Hf3Mo2Pd [P4/mmm] by r²SCAN => V/N 18.1 Å^3/atom
tetragonal GeSi5 [No. 119], -2.4% uniaxial strain along [001], other dimensions held by HSE06 => calculated lowest direct band-gap energy E_dir 0.902 eV